First-principles data

formula	space group	system	theory	remark	result
AlInSb2	P63mc	-	r²SCAN+D3(BJ)	-	atomic volume 29.5 Å3/atom
VHf2S6	R-3	biaxially strained by +3% in the (0001) plane, cell otherwise fixed	HSE06+D3(BJ)	-	maximum local spin moment 1.118 μ_B
scheelite-type strontium tungsten oxide	-	-	AK13	doubtful	hole effective mass m_h* harmonically averaged over directions 3.350 m0
Sn3VS7Se	P3m1	-	MVS	-	theoretical band gap 0.00 eV